DFT results

monoclinic TiVS3Se (Pm, #6) by BEEF-vdW (remark: doubtful: it includes the strain energy of another functional's geometry) -> formation energy -1.04 eV/atom
rhombohedral Ag2TiCl6 (R-3, #148) by PET-MAD-S 1.6+D3(BJ) (machine-learned potential) -> bulk modulus B 23 GPa
In7NP6 (R3m) by DFT (r2SCAN) -> crystal density 4.915 g/cm3, average nearest-neighbor distance 2.469 Å, unit-cell edge length a 4.091 Å, length of lattice vector c 70.18 Å, average distance from the In site to its first coordination shell 2.505 Å
triclinic C13H6S12 (P-1, #2), P = 0.5 GPa by WC -> electron effective mass m* 2.38 m0
CSe2 (P-3m1) by r²SCAN+rVV10 -> crystal density 5.604 g/cm3, average nearest-neighbor distance 2.250 Å, unit-cell edge length a 3.086 Å, length of lattice vector c 6.106 Å, minimum pair distance r_min around C sites 2.250 Å
orthorhombic Ti3Pd3Ge2Si (Imm2, #44) by SevenNet-l3i5 (machine-learned potential) -> softest optical mode frequency at q = 0 (negative if unstable) 77.86 cm^-1
orthorhombic HfZrCuAuSn4 (Pmm2, #25) by DFT (r2SCAN) -> formation energy -0.28 eV/atom
monoclinic Bi3SbSe3 (P21/m, #11) by DFT-PBEsol (remark: doubtful) -> electron effective mass m* 0.09 m0
orthorhombic ordered Cd0.6Hg0.4S (Imm2, #44) by DFT (LDA) (remark: doubtful: it includes the strain energy of another functional's geometry) -> formation energy -0.48 eV/atom
orthorhombic Ga4AlInN6 (Cmmm, #65), ε = +1.6% along [001], all other strain components zero by hybrid DFT (HSE06) (remark: without LO-TO splitting) -> top zone-centre optical mode 696 cm^-1
tetragonal Ta5WMn4 (P4/mmm, #123), P = 12 GPa by SevenNet-l3i5 (machine-learned potential) -> atomic volume 14.5 Å³/atom
hexagonal mercury telluride (HgTe) (P63/mmc, #194) by HISS (remark: doubtful: it relaxed to a cell whose proportions differ from the given one's by over 8%) -> density of electronic states g(E) within roughly 0.2 eV on either side of the Fermi level 0.087 states/eV per atom